DFT results

1. Si: silicon with 2 B added and 3 Si removed, in charge state −1, structure 436ba7: PBEsol energy from the start -0.23 eV